First-principles data

formula, space group, functional, calculated energy band gap [eV], experiment
Pb3Te2Se, Imm2, HSE06 with spin-orbit coupling, 0.22, -
MgO, I41md, r2SCAN+U, 3.95, MgO (Fm-3m): band gap = 7.7 eV (approximate)